DFT results

amorphous SiO2 with 4.1 OH/nm², (cyclopentadienyl)tris(dimethylamido)hafnium adsorbed on a full inhibitor layer of 1,2,4-triazole (bound by triazole + OH* → C2H2N3* + H2O; 3.4 per nm²), 1.45 nm² of surface per supercell by optB88-vdW//r2SCAN+rVV10 (remark: not checked against measurements; one patch of a glass that a learned potential made; the slab has a lower form) → molecular adsorption energy (negative if bound) -1.15 eV